DFT results

r2SCAN predicts that AuTi5N4 [P63/mmc] has a formation energy of -1.6 eV/atom.

HSEsol predicts that Cu15KCs16Se16 [C2/m] has a formation energy of -0.8 eV/atom.

HSE06 predicts that InSmS3 [Pnma] has a formation energy of -1.4 eV/atom.

r2SCAN+rVV10 predicts that C2N2Se [Cmce] has a formation energy of 0.7 eV/atom.